first intermediate in the aqueous cleavage of the Ti-O bond of TiF3-OSi(OH)3 (a cluster model of a silicate of Ti) by HCl, 3 further explicit waters, etchant at 1 mol/L, its parts already together, a path on which the metal first binds the new group; at this point: with the bond whole and a new group other than water on the metal by ωB97M-V/SMD//B3LYP-D4 => Ti–O(leaving group) Wiberg bond index 0.97, IAO partial charge of the central Ti 1.54 e, IAO-derived partial atomic charge on the O being displaced -0.85 e, WBI(Ti–Cl, new bond) 0.45
TS2 (Ti(OH)3-OTi(OH)3 + H3PO4, Ti–O cleavage, TiO2 cluster model, aq.), 2 further explicit waters, etchant at 1 mol/L, a path on which the metal first binds the new group; at this point: Ti-O breaks by ωB97M-V/SMD//B3LYP-D4 => Ti–O(leaving group) Wiberg bond index 0.07, IAO partial charge of the central Ti 1.54 e, IAO-derived partial atomic charge on the O being displaced -0.70 e